Simulation summary

Q: What does DFT (PBE) give for CaLaRh2P2 (Imm2) (compare: mixture)?
A: The band gap in PBE is 0.00 eV.

Task: estimate the DFT (PBE) result for Co2CrO6 (#12) (compare: mixture).
Answer: band gap in PBE 0.00 eV

Q: What does DFT (PBE) give for UB6 (#221) (compare: mixture)?
A: The band gap in PBE is 0.00 eV.

Q: What does DFT (PBE) give for AcNiSb (P63/mmc) (compare: mixture)?
A: The band gap in PBE is 0.00 eV.

Q: What does DFT (PBE) give for Li6PbSi (#123) (compare: mixture)?
A: The band gap in PBE is 0.00 eV.